GeSn2C3 (C2/m) by PBEsol -> mean distance from the Sn site to its first shell of neighbours 2.393 Å
CoAuSn4 (C2/m, monoclinic) by rev-vdW-DF2 -> mean distance from the Sn site to its first shell of neighbours 2.982 Å